{"compound": "clean (0001) surface of ruthenium", "system": "reaction [C4H9S]* + HfCp(OMe)3 → OMe* + [C4H9S]Hf(C5H5)(OMe)2 (HfCp(OMe)3 = (cyclopentadienyl)trimethoxohafnium) at a full inhibitor layer of butanethiol (bound by BuSH → C4H9S* + ½ H2; 5.7 per nm²), less one molecule per cell,, slab cell with a surface area of 1.57 nm²", "method": "optB88-vdW//r2SCAN+rVV10", "remark": "not checked against measurements; the separated products may be too high", "reaction energy between isolated reactants and isolated products [eV]": 2.01}
{"compound": "amorphous Si3N4 with 4.3 F and 4.3 NH per nm²", "system": "etch step (*N)SiF3 + H(g) → *N• + SiHF3(g) (H• breaking the last Si-N back bond, from the Si side; once the site has reacted with 2 HF), at a site with one Si that starts bonded to F at 1.57, F at 1.58, F at 1.58 and N at 1.67 Å, whose 1.67 Å bond breaks, 1.16 nm² cell", "method": "rev-vdW-DF2//r2SCAN+rVV10", "remark": "not checked against measurements; its edge-sharing tetrahedra may be unusually reactive; one patch of a glass that a learned potential made; one site of one small amorphous model; the surface is metastable, as it has a lower form", "ΔE_rxn with reactants and products at infinite separation [eV]": 0.81, "reaction energy before product desorption (relative to isolated reactants) [eV]": 0.44, "desorption energy of the gas-phase product [eV]": 0.37}
{"compound": "CHCHCHCHCHC* → CHCHCHCHC* + CH* on Al-terminated γ-TiAl(110)", "method": "RPBE//rev-vdW-DF2", "remark": "not checked against measurements", "reaction energy for separately adsorbed reactants and products [eV]": -0.74}
{"compound": "the reaction MoCpCl* → Mo(Cp)* + Cl* on Mo(110)", "method": "optB88-vdW//rev-vdW-DF2", "remark": "this method puts whole depositions too far uphill", "reaction energy for separately adsorbed reactants and products [eV]": 0.07}
{"compound": "reaction Al(CH3)(Cp)* → Al(CH3)* + (Cp)* on Al/Ni-terminated NiAl(110)", "method": "rev-vdW-DF2", "remark": "this method puts whole depositions too far uphill", "reaction energy for separately adsorbed reactants and products [eV]": -0.17}
{"compound": "bare TiN(100) surface", "system": "reaction MoF6 → MoF6* (between the inhibitors) at a full inhibitor layer of bis(dimethylamino)dimethylsilane (bound by SiMe2(NMe2)2 → SiC4H12N* + C2H6N*; 1.1 per nm²), less one molecule per cell,, slab cell with a surface area of 1.78 nm²", "method": "optB88-vdW//r2SCAN+rVV10", "remark": "not checked against measurements", "final-state energy with products adsorbed, relative to reactants at infinite separation [eV]": -4.77}
{"compound": "hydrogenated amorphous silicon carbide (SiC:H) with 42% H (modelled as Si40C44H60)", "system": "reaction Si-Si + H2O → Si-OH + H-Si of one molecule with one Si-Si bond, mean over 3 typical bonds", "method": "rev-vdW-DF2 on r2SCAN+rVV10 geometries", "remark": "the same calculation in r2SCAN+rVV10 missed its lab check on reaction energies; the glass is a bond-switching model; many such bonds gave no path", "energy change on reaction, starting from the free gas and the gas-free glass (negative when favoured) [eV]": 0.26}
{"compound": "reaction between surface-bound Ta(CH₃)₂NCl₂ and one hydrogen adatom to give Ta(CH₃)NCl₂ and CH₄, both adsorbed, on the N-terminated (10-11) face of epsilon-phase TaN", "method": "rev-vdW-DF2", "remark": "this method puts whole depositions too far uphill", "reaction energy for separately adsorbed reactants and products [eV]": -0.18}
{"compound": "dissociation of adsorbed SiH₂F into SiH₂* and F* on Si-terminated Mo₃Si(110)", "method": "r2SCAN+rVV10//rev-vdW-DF2", "remark": "not checked against measurements", "reaction energy for separately adsorbed reactants and products [eV]": 0.04}
{"compound": "elementary step NH₂* + O* → NH* + OH* on Co/Si-terminated CoSi₂(110)", "method": "optB88-vdW//rev-vdW-DF2", "remark": "not checked against measurements", "reaction energy for separately adsorbed reactants and products [eV]": 0.68}
{"compound": "a-HfSiO₄", "system": "reaction Si-O + H2O → Si-OH + H-O of one molecule with one Si-O bond, site selected as typical, Si–O distance 1.62 Å, first shell of 4 O for the attacked Si and 2 Si for the leaving O, Si–O–Si = 133°", "method": "PBE0-D3(BJ) on r2SCAN+rVV10 geometries", "remark": "the same calculation in r2SCAN+rVV10 missed its lab check on reaction energies; a learned potential made the glass; other bonds change too; the search is unsure in glasses with a metal", "energy change on reaction, starting from the free gas and the gas-free glass (negative when favoured) [eV]": 0.35}
{"compound": "elementary step O₂* → 2O* on the Rh(211) surface", "method": "rev-vdW-DF2", "remark": "not checked against measurements", "reaction energy for separately adsorbed reactants and products [eV]": -2.45}
{"compound": "Si(100)-(2×1), with one H on each dimer atom", "system": "reaction AcOH → OAc* + H* (by O-H scission, opening one of the surface's Si-Si bonds; AcOH = acetic acid), 1.18 nm² cell", "method": "r2SCAN+rVV10", "remark": "not checked against measurements", "final-state energy with products adsorbed, relative to reactants at infinite separation [eV]": -0.78}
{"compound": "the reaction (Cp)* → CHCHCHCHCH* on Al/Rh-terminated RhAl(110)", "method": "rev-vdW-DF2", "remark": "not checked against measurements", "reaction energy for separately adsorbed reactants and products [eV]": 0.97}
{"compound": "surface reaction CH₃N(C)CH₂CNCH₂(ads) + O(ads) → CH₃N(C)CH₂CNCH(ads) + OH(ads) on Ni(111)", "method": "r2SCAN+rVV10//rev-vdW-DF2", "remark": "not checked against measurements", "reaction energy for separately adsorbed reactants and products [eV]": -0.12}
{"compound": "the reaction Co(iPr-amd)2* → Co(iPr-amd)* + iPr-amd* on Al/Co-terminated CoAl(110)", "system": "iPr-amd: N,N'-diisopropylacetamidinate", "method": "RPBE//rev-vdW-DF2", "remark": "this method puts whole depositions too far uphill; the program warned about an electronic state; may be bound too weakly, as this method favours another spin", "reaction energy for separately adsorbed reactants and products [eV]": -0.94}